Within AM05, La2Ru4ZnGe3 (P-4m2) is found to have a near-Fermi-level density of states (DOS, window half-width ≈ 0.2 eV) of 0.468 states/eV per atom.
NbRh (P2/m, no. 10) was studied in HLE17, where its near-Fermi-level density of states (DOS, window half-width ≈ 0.2 eV) equals 0.991 states/eV per atom.